DFT results

When CdScPdNi (P-43m) is calculated with r²SCAN, the average DOS within approximately ±0.4 eV of the Fermi level is 0.545 states/eV per atom and the ΔE vs. F-43m order is 18.31 meV atom⁻¹.